Simulation summary

According to SevenNet-0 (machine-learned potential), YCd₂InO₅ [P6₃/mmc, no. 194] has a formation energy per atom of -1.89 eV/atom.